DFT results

| Crystal | Symmetry | Functional | Formation energy per atom [eV atom⁻¹] |
|---|---|---|---|
| Al$_3$Na$_5$K$_6$H$_{18}$ | Cmmm, #65 | r²SCAN | -0.2 |